compound; symmetry; system; method; result
CoFe; P3̄m1; Au dopant on a Co site (Au_Co) (site 2 of 3), 1-in-18 replacement; DFT (r2SCAN); "lattice constant a 4.034 Å; lattice constant c 9.880 Å; mean distance from the doped site to its 14 nearest neighbours 2.684 Å; change in volume per atom 1.903 %"
La₂Zn₃Ga₂; C2/m; -; DFT (r2SCAN); "lattice constant a 10.83 Å; lattice constant b 4.471 Å; lattice constant c 6.692 Å; density 6.763 g/cm³; mean distance to the nearest neighbour 2.742 Å; β of the conventional cell 111.7 °"